First-principles data

| crystal | system | theory | remark | result |
|---|---|---|---|---|
| dissociation of adsorbed Mo(cyclo[CCHCHCHCHCH]) into adsorbed Mo and adsorbed cyclo[CCHCHCHCHCH] on Mo(321) precovered with 7.2 C per square nanometre | A = 1.11 nm² | rev-vdW-DF2 | this method puts whole depositions too far uphill; the surface itself rearranges; the layer rearranges into a higher form than its reference, and a lower one may exist | reaction energy at infinite separation of the adsorbed species 0.09 eV |
| Al(CH₃)₃F* → Al(CH₃)₂F* + CH₃* on Pt(111) | - | r²SCAN+rVV10//rev-vdW-DF2 | this method puts whole depositions too far uphill; a bond is so stretched that an adsorbate may be little more than its pieces | reaction energy at infinite separation of the adsorbed species -0.60 eV |
| BPSG dielectric containing three boron and two phosphorus atoms per 14 silicon atoms (represented by Si₂₈B₆P₄O₇₅) | reaction P-O + CH3OH → P-OCH3 + H-O of one molecule with one P-O bond, one scissile bond (1.58 Å, chosen for a low TS), attacked P center bound to 4 O, leaving-group O to 1 P and 1 Si at 137° to the scissile bond | rev-vdW-DF2 on r²SCAN+rVV10 geometries | the same calculation in r2SCAN+rVV10 missed its lab check on reaction energies; the glass is a bond-switching model | reaction energy relative to the gas-phase molecule and the pristine glass (negative = exothermic) -0.51 eV |
| bare α-Al2O3(1-102) | etch step *Al + *OH + HF(g) → *Al-F + H2O(g) (HF turning OH into H2O; once the site has reacted with 1 HF), 1.22 nm² cell | rev-vdW-DF2//r²SCAN+rVV10 | not checked against measurements; other bonds change too | net energy change from separated reactants to separated products at the best site located 0.13 eV |